a-InGaZnO (In:Ga:Zn = 2:1:1), O atom (bonded to 3 In; 3.51 Å from the defect) at an O vacancy holding two H (charge +2; as one H on metal and a hydroxyl; the missing O was bonded to 3 In; nearest metals In at 1.9 Å, In at 2.1 Å, In at 2.3 Å, In at 3.1 Å and Ga at 3.3 Å) / LAK on r2SCAN geometries (remark: such values missed their lab check; a learned potential made the glass) / electric quadrupole coupling constant C_Q of the O-17 nucleus 2.69 MHz
reaction TeHF⁺(g) → TeF(g) + H⁺(g) / ωB97M-V//ωB97X-D3(BJ) (remark: not checked against measurements) / energy change on dissociation at 0 K 6.89 eV